PBEsol+D3(BJ) run on AgCl (100) surface in P4₂/mnm, 10.6 Å thick (remark: doubtful: it includes the strain energy of another functional's geometry) finished: surface energy σ = 0.10 J/m²
PET-OMAD-S (machine-learned potential) run on YB₄ in P4/mbm, La(Y), on 1 of 8 sublattice sites finished: ΔE_sub = 1.05 eV
GGA-PBEsol run on RbZnInAs₂ (100) surface in C2/m, 6.7 Å thick finished: surface energy σ = 0.36 J/m²
r²SCAN run on Sr₂Rh₄BiSb₃ in C222 finished: DOS within ~0.4 eV of EF = 0.646 states/eV per atom
r²SCAN run on K₃Ta₂FeO₉ in P3̄m1, V(K)× (site 1 of 2), 30-atom host supercell, chemical potentials taken from the elemental phases finished: energy of formation = 4.72 eV
r²SCAN run on Nb₃S₄ in P6₃/m, Fe(Nb), on 1 of 12 sublattice sites finished: ΔE_sub = 1.87 eV
HSE run on Cs4HgP2 in R-3m, (11-20) surface, 6.1 Å film finished: calculated bandgap energy = 0.83 eV
r2SCAN+SOC run on Sc₂SiTe (101̄0) surface in R3̄m, 6.8 Å thick finished: work function φ = 3.10 eV
r²SCAN run on YCoRuGe2 in I-4m2, (100) surface, 4.0 Å film (remark: doubtful) finished: maximum atom-resolved spin moment = 1.462 μB
r²SCAN run on AuSn3Sb in P21/c, (010) surface, 8.9 Å film finished: work function φ = 4.25 eV
HSE run on Hf₃Cu₄Si₂ in P6̄2m (remark: doubtful: it includes the strain energy of another functional's geometry) finished: formation energy from the elements = -0.51 eV/atom
sX-LDA run on IrPTe (010) surface in Pmn2₁, 9.8 Å thick finished: calculated bandgap energy = 0.00 eV
r²SCAN run on CuIn₄ in C2/m, V(Cu)×, supercell of 30 atoms finished: average outward movement of the atoms coordinating the defect site = -0.089 Å, maximum host-atom displacement = 0.117 Å
HSE run on Fe3Pt2Ni in C2/m, (100) surface, 19.2 Å film finished: work function φ = 4.84 eV
GGA-PBEsol run on Ni₅Cu₇ in Pmm2 finished: DOS within ~0.4 eV of EF = 1.025 states/eV per atom, near-EF spin polarization = -17.74 %, maximum atom-resolved spin moment = 0.379 μB
optB88-vdW run on RbBrF₂ (112̄0) surface in R3̄m, 9.1 Å thick finished: calculated bandgap energy = 3.02 eV